{"compound": "β-Si3N4", "space_group": "#176", "system": "titanium–hydrogen complex (Ti_Si–H_i), lowest formation energy configuration for each q", "method": "HSE06", "remark": "not checked against measurements", "ε(0/−) − E_v [eV]": 2.99, "pressure coefficient of the (0/-1) charge transition level with respect to the valence band edge [meV/GPa]": -5, "pressure dependence of the (0/-1) level depth below E_C, d(E_C − E_T)/dP [meV/GPa]": 19}
{"compound": "amorphous InGaZnO4 quenched at 270 K/ps", "system": "O atom (bonded to 2 In and 2 Zn; 3.87 Å from the defect) at two interstitial H from a split H2 (charge 0; as one H on metal and a hydroxyl; the metals nearest to either H are Zn at 1.7 Å, In at 2.1 Å, Zn at 2.5 Å, Zn at 2.5 Å and In at 2.7 Å)", "method": "LAK on r²SCAN geometries", "remark": "such values missed their lab check; a learned potential made the glass", "NQCC C_Q for ¹⁷O [MHz]": 3.22}
{"compound": "zinc-blende ZnS", "space_group": "#216", "system": "zinc-site silicon (Si_Zn)", "method": "r²SCAN", "Bader charge on Si for defect charge state q = +2 [e]": 2.67, "Bader charge on Si for defect charge state q = 0 [e]": 1.25}
{"compound": "hydrogen interstitial defect in a-In-Si-O, In/Si = 5/1", "system": "averaged over samples", "method": "HSE06 (relaxed in HSE06) + transition-state theory with r²SCAN prefactors", "remark": "a learned potential made the glass; the activation energy is too high, to judge by measurements on In-Ga-Zn oxides", "log10 of the defect diffusion coefficient in cm²/s for charge state +1 at 100 °C": -19.3, "log10 of the defect diffusion coefficient in cm²/s for charge state +1 at 200 °C": -15.5, "log10 of the defect diffusion coefficient in cm²/s for charge state +1 at 300 °C": -13.0, "log10 of the defect diffusion coefficient in cm²/s for charge state +1 at 400 °C": -11.3}
{"compound": "FE Hf0.5Zr0.5O2(111) (Pca2_1) between (111)-oriented rhodium plates with no voltage across them", "system": "6 cation planes thick, ordered alloy, fcc Rh strained to fit the film, abrupt single-domain model, polarization counted from cubic fluorite, with 1/2 F added for each outermost cation at its top interface, polarized away from the top interface", "method": "RPBE on r²SCAN+rVV10 geometries", "remark": "not checked against measurements; includes any change in the interface's reconstruction", "energy change from the stoichiometric interface (relative to F2 at 0 K, uncorrected) [eV per F added]": -2.77}
{"compound": "layered hexagonal (held flat) AlN with Li on 8.33% of the cation sites and Ti on 16.7% of the cation sites", "system": "stress-free, one quasi-random Al36Ti8Li4N48 cell", "method": "LDA", "remark": "not checked against measurements", "lattice constant a [Å]": 3.323, "unit-cell parameter c [Å]": 4.092}
{"compound": "clean MgO(100) slab", "system": "band of the symmetric C-H stretch of CH3 bonded to Mg and Si (one mode per cell) at the reacting site after the step SiMe3(NMe2) → SiMe3* + NMe2*, 1.4 nm² supercell", "method": "r²SCAN+rVV10", "remark": "not checked against measurements; the product may have lower forms", "out-of-plane IR intensity per cell [km/mol]": 0.5}
{"compound": "hexagonal GeO2", "system": "germanium-site magnesium (Mg_Ge), overall spin moment 1 μB when the defect charge is +1, 0 μB when it is 0", "method": "HSE06", "remark": "it has rearranged away from the named sites; the same atoms are lower as another defect", "ε(+/0) − E_v [eV]": 1.61, "E_c − ε(+/0) [eV]": 3.97}
{"compound": "amorphous InGaO_x (In/Ga = 1/1)", "system": "In atom (bonded to 6 O; 3.31 Å from the defect) at an O vacancy holding one H (charge +1; as H on metal; the missing O was bonded to 2 In and 1 Ga; nearest metals Ga at 1.7 Å, In at 2.2 Å, In at 2.3 Å, In at 3.6 Å and In at 3.7 Å)", "method": "HSE06 on r²SCAN geometries", "remark": "such values missed their lab check, which had only other elements; a learned potential made the glass", "quadrupole coupling constant C_Q of ¹¹⁵In [MHz]": 211}
{"compound": "GeCl4 + (CH3)2NNH2 → GeCl3NHN(CH3)2 + HCl TS (protolysis, gas phase)", "system": "singlet PES", "method": "ωB97X-D3(BJ)", "imaginary frequency ν‡ (absolute value) [cm-1]": 135, "q_Hirshfeld (first reactant fragment) [e]": -0.30}
{"compound": "a bilayer of GaSe-type GaInS2 (S-In-Ga-S from the bottom) on HfSe2 sliding from AbC AccA to AbC BaaB stacking", "system": "sites lettered from the bottom, anions in capitals, strained to a common lattice", "method": "LDA", "remark": "not checked against measurements", "peak shear stress between the layers when sliding away from AbC AccA stacking [MPa]": 420}
{"compound": "hydroxylated (0001) slab of hexagonal La2O3 bearing 10.0 OH per square nanometer of surface", "system": "reaction O-Zr(NEtMe)3* + H2O → O-Zr(NEtMe)2(OH)* + HNEtMe (co-reactant's ligand exchange; following O-H* + Zr(NEtMe)4 → O-Zr(NEtMe)3* + HNEtMe; the grafted Zr is bonded to one O and one OH of the surface), surface cell area 1.20 nm²", "method": "r²SCAN+rVV10", "d(Zr-O) of the new bond, product [Å]": 2.12, "d(H-O) of the new bond, product [Å]": 0.97}
{"compound": "[Ce(C2H4NO2)2(OH)(H2O)3] in water", "system": "dodecahedral, doublet, ligand bound by 2 amine N and 2 carboxyl O; ligand, in any protonation state: glycinate", "method": "B3LYP-D4/C-PCM with no outer waters", "longest Ce–O(aqua) distance [Å]": 2.762}
{"compound": "antiparallel bilayer of CdI2-type PbBr2 midway between AbC AcB and AbC BaC stacking", "system": "stacking listed bottom to top, anions in uppercase", "method": "rev-vdW-DF2", "remark": "not checked against measurements; sensitive to the choice of valence shells", "E − E(AbC AcB) [meV per unit cell]": 20.31, "interlayer gap Δz between the interfacial atomic planes [Å]": 3.132}
{"compound": "Ir", "space_group": "Fm-3m", "system": "randomly placed Cu atoms on Ir sites, 12.0 per 100 lattice sites", "method": "PBEsol", "density [g/cm³]": 21.2, "volume dilatation referred to a perfect lattice of as many sites (uncertain by no less than 0.5 percentage points) [%]": -1.7}
{"compound": "tetragonal perovskite BaTiO3", "system": "barium-site manganese (Mn_Ba)", "method": "HSE06", "remark": "the perfect host is probably unstable at 0 K; less sure for a partly filled d or f shell; a charge may not be stable; the host's gap is unsure; this method missed its lab check", "ε(0/−) − E_v [eV]": 3.28, "E_c − ε(0/−) [eV]": 0.07}
{"compound": "aqueous [Hf(C3H2O4)2(OH)(H2O)2]⁻", "system": "pentagonal bipyramidal, singlet, ligand bound by 4 carboxyl O; ligand, in any protonation state: malonate", "method": "B3LYP-D4/C-PCM with no outer waters", "shortest Hf–ligand bond distance among the carboxyl O donors [Å]": 2.127, "maximum Hf–O(carboxyl) bond distance [Å]": 2.174, "length of the Hf–O(H) bond [Å]": 1.987, "bond length R(Hf–OH₂) [Å]": 2.305}
{"compound": "clean Si(111)-(2×2) adatom–rest-atom surface", "system": "surface Si atom (bonded to 2 Si, and to O of the adsorbate; 0.3 Å above the adsorbate-free surface's top heavy atom) beside reacted MoO2Cl2 (split into ClMoO2 (on Si) and Cl (on Si)), surface coverage 0.65 nm⁻²", "method": "r²SCAN ΔSCF on r²SCAN+rVV10 geometries", "remark": "its lab check passed, but had no case like this; the real surface's full reconstruction is left out; other products may be lower", "Si 2p3/2 initial-state shift vs. the substrate line [eV]": 0.76}
{"compound": "perovskite-type KNbO3", "system": "(111)-oriented film under -2% biaxial strain, space group R3m, pseudocubic setting with a ≤ b ≤ c", "method": "PBEsol", "remark": "the same calculation in r2SCAN+rVV10 missed its lab check; the cell is polar, so this may be a frozen ferroelectric's response; r2SCAN+rVV10 missed a lab check of how strain shifts anatase's soft mode", "frequency of the soft mode polarized along a [cm-1]": 181, "soft phonon frequency for polarization along b [cm-1]": 181, "soft TO mode frequency for E ∥ c [cm-1]": 181, "relative contribution of the soft mode to the lattice dielectric constant along a": 0.49, "proportion of the ionic dielectric response along b arising from the soft phonon": 0.49, "soft-mode dielectric strength normalised to the sum over all polar phonons (E ∥ c)": 0.49}
{"compound": "product complex of the gas-phase protolysis MoF6 + CH3C(O)OH → Mo(CH3C(O)O)F5 + HF", "system": "2S+1 = 1", "method": "ωB97M-V//ωB97X-D3(BJ)", "remark": "not checked against measurements", "enthalpy minus the summed enthalpies of the isolated reactants, all at 298 K [kJ mol⁻¹]": 1.5}
{"compound": "the reaction SiHI* → SiI* + H* on Si-terminated HfSi(210) (axes b < c < a)", "method": "optB88-vdW//rev-vdW-DF2", "remark": "not checked against measurements", "Δ_rE for separately adsorbed species [eV]": 0.24}
{"compound": "the gas-phase protolysis SiH(CH3)2(NH2) + NH3 → SiH(CH3)(NH2)2 + CH4", "method": "ωB97M-V//ωB97X-D3(BJ)", "remark": "this method missed its lab check on activation energies", "Δ‡H at 298 K (singlet PES, referenced to separated reactants) [kJ mol⁻¹]": 181.2}
{"compound": "SiC", "space_group": "#186", "system": "lithium interstitial at the 90-degree C-core basal-plane Shockley partial, 4H polytype, Burgers vector 1/3⟨1-100⟩, line along ⟨11-20⟩, glide plane (0001), core structure: glide set, with the double-period reconstruction, one defect per 12.3 Å of line", "method": "r²SCAN", "remark": "this method missed its lab check in Si", "defect–dislocation binding energy for q = +1, positive for attraction [eV]": 0.87}
{"compound": "amorphous InZnO_x (In/Zn = 5/1)", "system": "In atom (bonded to 5 O; 2.74 Å from the defect) at an O vacancy holding two H (charge +2; as one H on metal and a hydroxyl; the missing O was bonded to 3 In; nearest metals In at 2.0 Å, In at 2.1 Å, In at 2.3 Å, Zn at 3.4 Å and In at 3.6 Å)", "method": "r²SCAN", "remark": "such values missed their lab check, which had only other elements; a learned potential made the glass", "quadrupole coupling constant C_Q of ¹¹⁵In [MHz]": -133, "EFG asymmetry parameter η": 0.65}
{"compound": "surface reaction TiBr4(ads) → TiBr3(ads) + Br(ads) on C49-TiSi2(021) with Si termination (lattice parameters a < c < b)", "method": "r²SCAN+rVV10//rev-vdW-DF2", "remark": "the same calculation in rev-vdW-DF2 missed its lab check; an adsorbed state has a lower form, perhaps behind a barrier; DFT didn't follow the whole path", "E_TS − E_IS, with the adsorbed reactant as initial state [eV]": 0.05}
{"compound": "Ti-decorated Σ3(111)/[1-10] coherent twin GB in fcc-Al", "system": "substitutional (Al replaced), solute loading 1.21 atoms per nm²", "method": "LAK + Landauer transport", "remark": "the same calculation in r2SCAN missed its lab check on pure metals' clean boundaries; the solute hardly binds there; the solute's site lies off the boundary plane; may not be converged", "RA_doped − RA_clean [fΩ m²]": 0.152, "resistance–area product (RA) [fΩ m²]": 0.287, "average reflection probability R [%]": 28.2, "area-normalized Landauer conductance [×10¹⁵ S/m²]": 0.9839}
{"compound": "HfZrO4", "space_group": "Pc", "system": "La on Zr's site next to a vacancy of O, polar orthorhombic phase, Hf and Zr in alternate (001) planes, charge +1, on the O site with 2 Zr at 2.04 to 2.16 Å and 1 Hf at 2.13 Å", "method": "r²SCAN", "remark": "such values missed their lab check, which had only other elements", "Zr 3d binding energy shift relative to defect-free bulk in the initial-state approximation (single atom 3.0 Å from the defect centre) [eV]": 0.13}
{"compound": "adsorbed Hf(NH2)(HI)I on Hf/N-terminated HfN(100)", "method": "rev-vdW-DF2", "remark": "some starts fell apart, so it may be short-lived", "net adsorbate charge (Bader partitioning of the electron density) [e]": -0.40, "work function change upon adsorption at one adsorbate per 1.03 nm² [eV]": 0.97, "largest harmonic frequency of the adsorbed species [cm-1]": 3407}
{"compound": "polar o-HfO2 with 18.8% of the cations replaced by Eu and 4.69% of the O sites left vacant as compensation", "system": "relaxed lattice parameters and positions (zero stress), one Hf26Eu6O61 SQS, no configurational averaging", "method": "PBEsol", "remark": "the polar phase is strongly distorted; a more distorted form of the stress-free polar phase is lower", "average low-frequency dielectric constant at constant strain": 26.0, "static relative permittivity ε_r along the long axis a at constant strain": 23.1, "ε_b at fixed strain (static)": 24.8, "ε_cc(0) at fixed strain, c being the polar axis": 30.0}
{"compound": "gaseous PHBr", "system": "name: bromohydridophosphorus", "method": "binary-encounter-Bethe (BEB) theory on Hartree-Fock orbitals with an ωB97M-V threshold", "remark": "this method missed its lab check", "σ_max (total electron-impact ionization) [Å²]": 8.07}
{"compound": "CoH(PF3)4/Si-terminated CoSi2(111) with an Cl precoverage of 5.4 nm⁻²", "system": "1.49 nm² surface supercell", "method": "RPBE//rev-vdW-DF2", "remark": "the same calculation in rev-vdW-DF2 missed its lab check on clean surfaces", "ΔE_ads (negative for stable adsorption) [eV]": 0.30, "coverage-induced change in adsorption energy from the clean surface (positive if weaker) [eV]": 0.04}
{"compound": "the reaction Al(CH3CH(CH2)CH3)3Cl* + RuCl(CO)3* → Al(CH3CH(CH2)CH3)2Cl* + Ru(CH3CH(CH2)CH3)Cl(CO)3* on Al/Ru-terminated RuAl(110)", "method": "optB88-vdW//rev-vdW-DF2", "remark": "the same calculation in rev-vdW-DF2 missed its lab check; a much lower path may exist", "transition-state energy relative to the separately adsorbed reactants [eV]": 1.78}